Calculated properties

Task: estimate the DFT-PBE result for SnTiSr2O6 (#87) (at 4 GPa).
Answer: lowest optical phonon at the zone centre (negative if imaginary) -39.42 cm⁻¹, mean electronic relative permittivity 4.945, long-wavelength refractive index (mean over directions) 2.224 and birefringence (extraordinary less ordinary index) 0.019

Q: What does PET-OMAD-S (machine-learned potential) give for InGaN2 (#156)?
A: The volume is 13.4 Å³/atom.

Q: What does PBE0@PBE give for a sheet of PbBr2?
A: The computed smallest direct gap is 4.781 eV.

Q: What does DFT-PBEsol give for SrCaRu2O6 (I-42m)?
A: The density of states within about 0.2 eV of the Fermi level is 0.612 states/eV per atom, the spin polarisation near the Fermi level is -20.16 % and the largest spin moment on one atom is 0.824 μB.